At the r2SCAN+rVV10 level, orthorhombic caesium lead bromide shows an average volume of cesium atoms by Bader partitioning of 40.2 Å³, an average volume of lead atoms by Bader partitioning of 24.7 Å³ and an average volume of bromine atoms by Bader partitioning of 42.5 Å³. At the r2SCAN meta-GGA level, Ag2AuZn5 (space group I4/mmm) shows an average volume of silver atoms by Bader partitioning of 17.5 Å³, an average volume of gold atoms by Bader partitioning of 21.0 Å³ and an average volume of zinc atoms by Bader partitioning of 13.1 Å³. At the r2SCAN+rVV10 level, C10H16N4O5 (space group C2/c) shows an average volume of carbon atoms by Bader partitioning of 8.8 Å³, an average volume of hydrogen atoms by Bader partitioning of 4.4 Å³, an average volume of oxygen atoms by Bader partitioning of 17.5 Å³ and an average volume of nitrogen atoms by Bader partitioning of 14.5 Å³. At the r2SCAN meta-GGA level, Cu₃CsO₂ (space group P-3m1, no. 164) shows an average volume of cesium atoms by Bader partitioning of 38.5 Å³, an average volume of copper atoms by Bader partitioning of 18.6 Å³ and an average volume of oxygen atoms by Bader partitioning of 16.0 Å³. According to r2SCAN meta-GGA, ReThKN₄ (space group P2₁/m, no. 11) has an average volume of potassium atoms by Bader partitioning of 21.5 Å³, an average volume of thorium atoms by Bader partitioning of 20.4 Å³, an average volume of rhenium atoms by Bader partitioning of 12.9 Å³ and an average volume of nitrogen atoms by Bader partitioning of 18.9 Å³. According to r2SCAN meta-GGA, YMg3Ag2 (space group P63/mmc) has an average volume of yttrium atoms by Bader partitioning of 18.4 Å³, an average volume of magnesium atoms by Bader partitioning of 8.8 Å³ and an average volume of silver atoms by Bader partitioning of 42.1 Å³. At the r2SCAN meta-GGA level, La3Cu2Au3 (space group Cmcm) shows an average volume of lanthanum atoms by Bader partitioning of 23.1 Å³, an average volume of copper atoms by Bader partitioning of 17.8 Å³ and an average volume of gold atoms by Bader partitioning of 28.2 Å³. At the r2SCAN+rVV10 level, Ba₄Ge₂Bi₅ (space group P2/m, no. 10) shows an average volume of barium atoms by Bader partitioning of 29.7 Å³, an average volume of germanium atoms by Bader partitioning of 30.5 Å³ and an average volume of bismuth atoms by Bader partitioning of 42.1 Å³.